{"formula": "the gas-phase reaction [TaH5]2 → 2 TaH5", "xc": "PBE0-D3(BJ)", "remark": "not checked against measurements", "dissociation enthalpy at 298 K [kJ/mol]": 304.2, "reaction entropy at 298 K and 1 bar [J/(mol K)]": 173}